| Crystal | Symmetry | Case | Method | Remark | Largest displacement of a host atom [Å] |
|---|---|---|---|---|---|
| Ca4AuZn intermetallic | #123 | neutral interstitial Ar atom, supercell of 24 atoms | r²SCAN | - | 0.577 |
| Sc3Cu2Zn intermetallic | #164 | neutral interstitial O atom, supercell of 36 atoms | r²SCAN | - | 0.411 |
| YAgS2 | Pnma | neutral Y interstitial, 32-atom cell | PBEsol | - | 1.964 |
| ordered In0.125Al0.875P0.625As0.375 | #8 | neutral interstitial Cu atom, supercell of 32 atoms | r²SCAN | - | 0.080 |
| Cs4Au2AsBi | #38 | neutral interstitial Li atom, supercell of 32 atoms | r²SCAN | - | 0.935 |
| PbSiO3 | P2/c | neutral O interstitial, 60-atom cell | r²SCAN | - | 0.307 |
| ordered Ga0.75Al0.25P0.5Sb0.5 | #38 | neutral interstitial Li atom, supercell of 32 atoms | r²SCAN | - | 0.132 |
| strontium hexafluorogermanate | #148 | neutral missing F atom, supercell of 32 atoms | r²SCAN | - | 0.683 |
| Sr2HfIrO6 (strontium hafnium iridium oxide) | #12 | neutral native Sr interstitial, supercell of 30 atoms | r²SCAN | - | 1.343 |
| Ag2AuGaF6 (silver gold gallium fluoride) | #12 | neutral native Ag interstitial, supercell of 30 atoms | PBEsol | - | 0.667 |
| ordered In0.875Al0.125P | #42 | neutral native P interstitial, supercell of 32 atoms | r²SCAN | - | 0.984 |
| Ba3As2P | #189 | neutral antisite P on the As sublattice, supercell of 36 atoms | r²SCAN | - | 0.045 |
| Ta4CN | C2/m | neutral H interstitial, 36-atom cell | r²SCAN | - | 0.070 |
| MgTa3Fe8 intermetallic | #8 | neutral interstitial O atom, supercell of 36 atoms | r²SCAN | - | 0.275 |
| Hf3TaSe8 (hafnium tantalum selenide) | #164 | neutral interstitial O atom, supercell of 36 atoms | r2SCAN+D3(BJ) | - | 2.455 |
| Ag6Cu intermetallic | #166 | neutral native Cu interstitial, supercell of 28 atoms | r²SCAN | - | 1.956 |
| GdCo2Si2 | I4/mmm | neutral N interstitial, 40-atom cell | PBEsol | - | 0.418 |
| ordered Ge0.375Si0.625 | #115 | neutral interstitial H atom, supercell of 32 atoms | r²SCAN | - | 0.370 |
| KIrS2 (potassium iridium sulfide) | #166 | neutral native S interstitial, supercell of 28 atoms | r²SCAN | - | 0.536 |
| Yb7Au3 intermetallic | #186 | neutral missing Yb atom (site 3 of 3), supercell of 40 atoms | r²SCAN | - | 0.287 |
| ordered In0.2Al0.8As0.8Sb0.2 | #160 | neutral native In interstitial, supercell of 40 atoms | r²SCAN | - | 2.511 |
| MgNi2IrO6 | R3 | neutral Ar interstitial, 40-atom cell | r²SCAN | doubtful | 0.491 |
| ordered PdIn0.75Al0.25 | #146 | neutral interstitial N atom, supercell of 32 atoms | r²SCAN | - | 0.399 |
| BaPdP (barium palladium phosphide) | #187 | neutral native Ba interstitial, supercell of 24 atoms | r²SCAN | - | 2.457 |
| hafnium germanate | #15 | neutral missing O atom, supercell of 24 atoms | r²SCAN | - | 0.317 |
| Cs2ZrCl6 | Fm-3m | neutral Zr interstitial, 36-atom cell | r²SCAN | - | 0.098 |
| Lu2GeSiO7 | #8 | neutral interstitial Cu atom, supercell of 33 atoms | r²SCAN | - | 0.954 |
| divanadium pentoxide | #43 | neutral interstitial H atom, supercell of 28 atoms | r²SCAN | - | 0.283 |
| ordered MoSSe0.75Te0.25 | #8 | neutral native Te interstitial, supercell of 24 atoms | r2SCAN+D3(BJ) | - | 2.909 |
| ZrS2I2 | P-1 | neutral I interstitial, 30-atom cell | r2SCAN+D3(BJ) | - | 0.572 |
| CrPO5 | #9 | neutral missing O atom (site 2 of 5), supercell of 28 atoms | r²SCAN | - | 1.846 |
| CdZn2O3 (cadmium zinc oxide) | #4 | neutral native O interstitial, supercell of 24 atoms | r²SCAN | - | 0.955 |